First-principles data

Formula	Case	Functional	Remark	Result
gaseous Si(nBu)Cl2	name: butyldichlorosilicon	ωB97X-D3(BJ)	-	Si Hirshfeld charge 0.28 e; Hirshfeld charge on the butyl ligand -0.01 e; q_Hirshfeld per Cl atom -0.13 e; integrated spin density on the Si atom (Hirshfeld partitioning) 0.67; Hirshfeld spin population on the butyl ligand 0.13; unpaired spin population on each chlorine from Hirshfeld analysis 0.10
gas-phase reaction NbO(OEt)3 → NbO(OEt)2 + OEt	-	ωB97M-V//PBE0-D3(BJ)	not checked against measurements	BDE at 298 K 439.6 kJ/mol; free energy change ΔG for the reaction at 298 K, 1 bar 384 kJ/mol; free energy change ΔG for the reaction at 500 K, 1 bar 344 kJ/mol; free energy change ΔG for the reaction at 700 K, 1 bar 304 kJ/mol